{"compound": "SnHfSe₂Te₂", "space_group": "P3̄m1, trigonal", "system": "-3.6% [0001] uniaxial strain, lateral dimensions fixed", "method": "HSE06+D3(BJ)", "lowest q = 0 optical phonon frequency ν_opt (minus sign if imaginary) [1/cm]": 36.81}
{"compound": "ScTlF₆", "space_group": "R3̄, rhombohedral", "system": "+1.2% strain applied along the [0001] axis", "method": "GGA-PBEsol", "lowest q = 0 optical phonon frequency ν_opt (minus sign if imaginary) [1/cm]": 82.61, "mean clamped-ion dielectric constant": 2.548, "n_avg (long-wavelength limit, mean over directions)": 1.596, "birefringence n∥ − n⊥ relative to the optic axis": 0.027}
{"compound": "AlAuTi", "space_group": "F4̄3m, cubic", "method": "PBEsol0", "lowest q = 0 optical phonon frequency ν_opt (minus sign if imaginary) [1/cm]": 240.8}
{"compound": "Ga₃PSb₂", "space_group": "Pmm2, orthorhombic", "method": "r²SCAN", "lowest q = 0 optical phonon frequency ν_opt (minus sign if imaginary) [1/cm]": 48.87, "κl,avg (300 K) [W/m·K]": 16.80, "average lattice thermal conductivity of the isotopically pure crystal at 300 K [W/m·K]": 17.15}